{"compound": "free-standing (110) slab of polar orthorhombic (Pca21) Hf0.5Zr0.5O2 with 8 cation layers", "system": "c is the polar axis, cation planes alternate between Hf and Zr, in-plane strain -1.5% (biaxial), nothing adsorbed", "method": "one-shot HSE06 on r²SCAN+rVV10 orbitals and geometries", "remark": "not checked against measurements", "E_surf (mean of both faces, relative to the equally strained crystal) [J/m^2]": 1.7, "energy difference ΔE relative to the undeformed monoclinic (P21/c) bulk crystal [meV per cation]": 554.0, "energy of the bulk counterpart under the same strain above the strain-free bulk P21/c phase [meV per cation]": 88.8}